Simulation summary

1. NbMo2Se4Te2, Cr substituting for Mo (next to 6 Se) in a sheet, 1 in 6: PBEsol (remark: doubtful: the cells may differ in a second way, such as a distortion that only some of them made, so their differences needn't come from the stated change) WF 5.1 eV
2. beryllium mercury telluride BeHg5Te6 [Cm, #8], (010) facet, 6.7-Å-thick slab: r2SCAN conduction band minimum below the vacuum level 3.9 eV
3. Sn2Zn2PAs3 [C2, #5], Ag at the Zn position (AgZn), site fraction 1/12: r2SCAN a-axis lattice constant 13.02 Å, b-axis length 5.821 Å, unit-cell parameter c 5.816 Å, mean dopant-site bond length (CN = 4) 2.521 Å, relative variation of the volume per atom 0.419 %
4. CsScS2 [R3m], (11-20) surface, 13.4 Å film: r2SCAN+rVV10+SOC conduction band minimum below the vacuum level 2.0 eV
5. ordered InSe0.75S0.25 [R3m, #160], neutral vacant In site (VIn) (site 4 of 4), vs. pure elements, 32 atoms/cell: MACE-MPA-0 (machine-learned potential) (remark: doubtful: it includes the strain energy of another functional's geometry) formation energy 1.9 eV
6. Sc6SbAs3S2 [P-1, #2], neutral As on the Sc site (AsSc) (next to 3 As and 3 S), vs. pure elements, 36 atoms/cell: PBEsol formation energy 4.0 eV
7. brownmillerite-type Al2Ca2O5, Sb at the Ca position (SbCa), site fraction 1/8: WC (remark: doubtful: the result may have an error that comes from the set-up or the analysis) largest atomic spin magnetic moment 0.097 μ_B
8. Ta3WMo2 [P4/mmm], (101) surface, 12.1 Å film: SOGGA WF 3.9 eV
9. hafnium molybdenum germanide HfMoGe [P31m, #157]: HSE06 N(E) within ~0.4 eV of E_F 0.669 states/eV per atom
10. Ti5Ru4Ga [P4/mmm]: r2SCAN+SOC mean atomic volume 15 Å³/atom
11. silver gallium telluride AgGaTe2 [P21/c, #14], (010) facet, 8.2-Å-thick slab: HISS+SOC VBM depth below vacuum 5.8 eV
12. B3N2As [P3m1, #156], neutral vacant B site (VB) (site 3 of 6), vs. pure elements, 48 atoms/cell: PET-MAD-S 1.6 (machine-learned potential) formation energy -2.6 eV